DFT results

crystal, symmetry, case, theory, result
CaRuSn2 intermetallic, Cmcm, (010) surface plane, the study of adsorption in HSE06 (starting from r2SCAN's structures), HSE06 ΔE_ads(H) -0.32 eV; HSE06 ΔE_ads(N) 0.53 eV; E_ads(H) − E_ads(N) (HSE06) -0.853 eV
palladium sulfide (Pd5S2), C2/c, (100) surface plane, the study of adsorption in HSE06 (starting from r2SCAN's structures), HSE06 ΔE_ads(H) -0.31 eV; HSE06 ΔE_ads(S) -0.275 eV; E_ads(H) − E_ads(S) (HSE06) -0.03 eV